First-principles data

CaY2AlO (P4/mmm), neutral O vacancy, 30-atom cell by optPBE-vdW → near-Fermi-level density of states (DOS, window half-width ≈ 0.4 eV) 0.539 states/eV per atom